Crystal, Symmetry, Case, Theory, Result
InAuZrTe3, P2_1/m, "(010)-oriented surface, film thickness 8.1 Å", TASK, ionization energy 5.1 eV
Y2C3N6, R-3c, "Ba substituting for Y, 1 in 8", r2SCAN meta-GGA, lattice constant a 6.529 Å; lattice constant c 30.04 Å; mean distance from the doped site to its 6 nearest neighbours 2.744 Å; change in volume per atom 3.427 %
Au9AgIn2, P4/mmm, "neutral V(Au) center (site 3 of 4), 24 atoms per supercell", HSE06 hybrid DFT, density of states within about 0.4 eV of the Fermi level 0.258 states/eV per atom
Ge6SSe4Te, P1, "neutral V(Ge) center (site 6 of 6), relative to the pure elements, supercell of 24 atoms", DFT (PBEsol), formation energy 0.4 eV